DFT results

## Zn vacancy with added H near the interface of amorphous Al2O3 on amorphous InGaZn4O7, within non-crystalline InGaZn4O7, 2.4 Å from interface no. 1
HSE06 results
remark: one site in one model; this method missed its lab check
isotropic O-17 hyperfine coupling of the atom with the most spin (charge state 0): -54.4 MHz

## interstitial O near the interface of orthorhombic HfO2(100) on amorphous SiO2, 1.3 Å into the amorphous SiO2 from interface 1, bonded to 1 O + 1 Si at charge 0, bonded to 1 Hf + 1 Si at charge -2
HSE06 results
remark: one site in one model; this method missed its lab check
isotropic O-17 hyperfine coupling of the atom with the most spin (charge state -1): -42.9 MHz

## indium on the aluminum site near the interface of a-Al2O3 on a-InGaZnO4, a-InGaZnO4 side, 0.2 Å from interface 1, site with 5 O nearest neighbors
HSE06 results
remark: one site in one model; this method missed its lab check
isotropic O-17 hyperfine coupling of the atom with the most spin (charge state +1): -59.9 MHz

## Mg_Ga+H near the a-SiO2/a-InGaZnO4 interface (model 2), within non-crystalline InGaZnO4, 3.9 Å from interface no. 1
HSE06 results
remark: one site in one model; this method missed its lab check
isotropic O-17 hyperfine coupling of the atom with the most spin (charge state +1): -57.1 MHz